Calculated properties

We ran r²SCAN on the (001) LuPtAl surface (Pnma) (film 11.5 angstroms in thickness) and found that its computed band gap is 0.0 eV.

When the (110) TaPd surface (P4/mmm) (film 11.8 angstroms in thickness) is calculated with HSE, the computed band gap is 0.0 eV.